DFT results

## breakup of surface-bound CH3OH into adsorbed CH3 and OH fragments on the (111) face of rhodium already carrying 9.9 CO per square nanometer, surface cell area 1.01 nm²
optB88-vdW//rev-vdW-DF2 results
remark: the same calculation in rev-vdW-DF2 missed its lab check on clean surfaces' barriers; the barrier may be too high, as the path starts above the reactants' lowest state
forward activation barrier from the adsorbed reactant: 2.06 eV
transition-state energy relative to the separately adsorbed products: 1.46 eV
ETS relative to the gas-phase reactant: 1.28 eV
transition-state energy relative to that on the clean surface, both referenced to the gas phase: 0.15 eV

## interstitial H in a non-crystalline In-Ga-Zn mixed oxide (In:Ga:Zn = 1:1:4 by moles of metal), sample #6, 156 atoms
DFT-HSE06 results
remark: a learned potential made the glass; the activation energy is too high, to judge by measurements
activation energy for long-range migration out of the deepest trap site, charge +1: 1.25 eV

## Ba:ZrO2 in the antipolar Pbca phase, 3.12 cation% Ba, with compensating V_O on 1.56% of O sites, Zr31BaO63 SQS supercell, one configuration, matched to the polar phase's (001) plane at +1% biaxial strain, own lowest-energy orientation
DFT-PBEsol results
remark: not checked against measurements
min(apc, bpc, cpc): 5.000 Å
bpc (apc ≤ bpc ≤ cpc): 5.103 Å
longest pseudocubic lattice parameter: 5.329 Å

## bridged organosilica glass (SiCOH) with 25% CH2 and 75% O bridges (simulated as Si32C16O48H32), one H2 molecule
rev-vdW-DF2 on r2SCAN+rVV10 geometries results
remark: not checked against measurements; the glass is a bond-switching model; in some cells the top is approximate, as no saddle converged
energy barrier for permeation from the gas phase to the highest saddle point on the most favourable path through the glass, median across 5 simulation cells: 0.30 eV
median of ETS − E_min for diffusion over 5 cells (TS: highest point of the easiest path through the glass, min: lowest-energy site): 0.44 eV

## antipolar orthorhombic (Pbca) HfO2 with Ce on 12.5% of the cation sites, stress-free, one quasi-random Hf28Ce4O64 cell
DFT-PBEsol results
remark: not checked against measurements
E − E_Pca2_1: -6.3 meV per formula unit

## bare tungsten(110), bis(cyclopentadienyl)dimethylhafnium adsorbed on a full inhibitor layer of butanethiol (bound by BuSH → C4H9* + S* + ½ H2; 2.7 per nm²), less one molecule per cell,, 1.48 nm² supercell
r2SCAN+rVV10 results
remark: not checked against measurements
molecular ΔE_ads (negative for binding): -1.21 eV

## amorphous InGaZnO4, O atom (bonded to 1 In, 1 Ga and 2 Zn; 3.62 Å from the defect) at an O vacancy (charge +2; the missing O was bonded to 2 Ga and 1 Zn; nearest metals Ga at 1.6 Å, Zn at 1.9 Å, Zn at 2.5 Å, Ga at 2.8 Å and Zn at 3.1 Å)
LAK on r2SCAN geometries results
remark: such values missed their lab check; a learned potential made the glass; includes a lasting rearrangement of the glass
¹⁷O C_Q: -1.88 MHz

## gaseous P4, name: tetraphosphorus
ωB97X-D3(BJ) results
Hirshfeld charge per P atom: 0.00 e

## a-In–Ga–Zn–O with cation ratio In:Ga:Zn = 2:1:1, O atom (bonded to 3 In and 1 Ga; 3.07 Å from the defect) at interstitial H (charge +1; as a hydroxyl; nearest metals Zn at 2.4 Å, Ga at 2.5 Å, In at 2.7 Å, Zn at 2.8 Å and Ga at 3.1 Å)
LAK on r2SCAN geometries results
remark: such values missed their lab check; a learned potential made the glass
¹⁷O C_Q: 3.14 MHz

## amorphous In-Zn mixed oxide with a molar In-to-Zn ratio of 1:3, O atom (bonded to 4 Zn; 3.67 Å from the defect) at interstitial H (charge -1; as a hydroxyl; nearest metals Zn at 2.4 Å, In at 2.5 Å, Zn at 2.6 Å, In at 2.6 Å and Zn at 2.8 Å)
LAK on r2SCAN geometries results
remark: such values missed their lab check; a learned potential made the glass; metals trap two of the electrons, and in HSE06 such forms are almost never as stable as charge +1; includes a lasting rearrangement of the glass
¹⁷O C_Q: -2.54 MHz

## ordered Hf0.5Zr0.5O2 (Pc, monoclinic), (Mg_Hf–H_i) defect complex, polar orthorhombic phase, alternating Hf/Zr (001) layers, charge state -1
DFT-r2SCAN results
remark: such values missed their lab check
O 1s initial-state CLS (binding-energy scale, perfect-crystal reference) of one atom at a distance of 1.2 Å from the defect centre: 0.96 eV
O 1s initial-state CLS (binding-energy scale, perfect-crystal reference) of one atom at a distance of 1.8 Å from the defect centre: -0.45 eV
O 1s initial-state CLS (binding-energy scale, perfect-crystal reference) of one atom at a distance of 2.0 Å from the defect centre: -0.52 eV
O 1s initial-state CLS (binding-energy scale, perfect-crystal reference) of one atom at a distance of 2.8 Å from the defect centre: -0.57 eV
O 1s binding energy shift from the defect-free crystal in the initial-state approximation, for one atom 2.9 Å from the defect centre (lower value of 2 site types at this distance): -0.62 eV
O 1s BE shift vs. defect-free bulk in the initial-state approximation (single atom 2.9 Å from the defect centre, higher-valued of 2 environments at this distance): -0.51 eV

## MgO, Fe_i center
DFT-HSE06 results
remark: a lower state may be missing; this method missed its lab check on levels
spectral width of the emission at T = 300 K (h⁺ capture, initial q = +1): 0.79 eV